DFT results

TASK on r2SCAN geometries predicts that ZnO (P63mc) with I on 2.78% of the O sites (1.2×10²¹ cm⁻³) (periodic array of neutral dopants, at the undoped r2SCAN lattice, no spin-orbit coupling) (remark: not checked against measurements) has a rigid-band EF − E_CBM of the pure host at equal electron concentration of 1.139 eV and a g(EF) of the undoped host in the rigid-band model at equal electron concentration of 2e+21 per eV per cm³.
HSE06 on r2SCAN geometries gives GaAs (space group F-43m) doped with Se to 1.4×10²¹ cm⁻³ (6.25% substitution of As) (periodic dopants in charge state q = 0, undoped lattice parameters from r2SCAN, w/o SOC) (remark: not checked against measurements; the sampled k-points may miss some valleys) a Fermi energy measured from the bottom of the conduction band in the dopant-free host with as many added electrons and a uniform neutralizing background of 0.833 eV.
TASK on r2SCAN geometries predicts that R3m-structured InGaZnO4 with 7.7×10²⁰ F atoms per cubic centimeter in place of 1.56% of its O atoms (crystal with Ga and Zn in separate layers, periodic array of neutral dopants, site beside 1 Ga and 3 Zn, at the undoped r2SCAN lattice, site symmetry 3m, no spin-orbit coupling) (remark: not checked against measurements; another form is close in energy, and other methods may prefer it) has a Fermi level relative to the conduction band minimum of 0.916 eV.
TASK on r2SCAN geometries predicts that Se-doped GaN (P63mc, 2.08% of N sites substituted, 9.2×10²⁰ cm⁻³) (periodic dopants in charge state q = 0, undoped lattice parameters from r2SCAN, w/o SOC) (remark: not checked against measurements) has a Fermi energy measured from the bottom of the conduction band in the dopant-free host with as many added electrons and a uniform neutralizing background of 1.161 eV.
LAK on r2SCAN geometries predicts that InP (space group F-43m) doped with Si to 1.2×10²¹ cm⁻³ (6.25% substitution of In) (ordered doping with neutral centers, lattice parameters constrained to undoped r2SCAN+rVV10 values, excluding spin-orbit coupling) (remark: not checked against measurements) has a rigid-band EF − E_CBM of the pure host at equal electron concentration of 0.910 eV and a g(EF) of the undoped host in the rigid-band model at equal electron concentration of 8.1e+21 per eV per cm³.
r2SCAN meta-GGA gives Ge-doped GaN (P63mc, 2.08% of Ga sites substituted, 9.2×10²⁰ cm⁻³) (periodic dopants in charge state q = 0, undoped lattice parameters from r2SCAN, w/o SOC) (remark: not checked against measurements) a rigid-band EF − E_CBM of the pure host at equal electron concentration of 1.173 eV and a g(EF) of the undoped host in the rigid-band model at equal electron concentration of 1.7e+21 per eV per cm³.
TASK on r2SCAN geometries gives bulk SiGe (F-43m) in which 3.7% of the silicon sites are occupied by bismuth (impurity density 8.7×10²⁰ cm⁻³) (chemically ordered alloy, periodic neutral impurities, r2SCAN lattice of the undoped host, spin-orbit coupling neglected) (remark: not checked against measurements) a Fermi energy measured from the bottom of the conduction band in the dopant-free host with as many added electrons and a uniform neutralizing background of 0.263 eV.
TASK on r2SCAN geometries predicts that Ge-doped GaN (P63mc, 1.39% of Ga sites substituted, 6.1×10²⁰ cm⁻³) (periodic dopants in charge state q = 0, undoped lattice parameters from r2SCAN, w/o SOC) (remark: not checked against measurements) has a Fermi energy measured from the bottom of the conduction band in the dopant-free host with as many added electrons and a uniform neutralizing background of 0.947 eV.
r2SCAN meta-GGA predicts that Si3Ge:As (P-4m2, 4.17% of Si sites, [As] = 1.5×10²¹ cm⁻³) (ordered alloy, periodic array of neutral dopants, site beside 2 Si and 2 Ge, at the undoped r2SCAN lattice, site symmetry mm2, no spin-orbit coupling) (remark: not checked against measurements; another form is close in energy, and other methods may prefer it; the sampled k-points may miss some valleys) has a Fermi energy measured from the bottom of the conduction band in the dopant-free host with as many added electrons and a uniform neutralizing background of 0.534 eV.
TASK on r2SCAN geometries gives bulk InAs (F-43m) in which 1.56% of the arsenic sites are occupied by sulfur (impurity density 2.8×10²⁰ cm⁻³) (ordered doping with neutral centers, lattice parameters constrained to undoped r2SCAN+rVV10 values, excluding spin-orbit coupling) (remark: not checked against measurements; the sampled k-points may miss some valleys) a Fermi energy measured from the bottom of the conduction band in the dopant-free host with as many added electrons and a uniform neutralizing background of 1.133 eV.
HSE06 on r2SCAN geometries predicts that ZnO (P63mc) with Nb on 6.25% of the Zn sites (2.6×10²¹ cm⁻³) (periodic array of neutral dopants, at the undoped r2SCAN lattice, no spin-orbit coupling) (remark: not checked against measurements; the Fermi level is uncertain) has a Fermi level relative to the conduction band minimum of 1.765 eV.
HSE06 on r2SCAN geometries predicts that ZnO (P63mc) with Hf on 2.78% of the Zn sites (1.2×10²¹ cm⁻³) (periodic array of neutral dopants, at the undoped r2SCAN lattice, no spin-orbit coupling) (remark: not checked against measurements) has a Fermi energy measured from the bottom of the conduction band in the dopant-free host with as many added electrons and a uniform neutralizing background of 1.751 eV.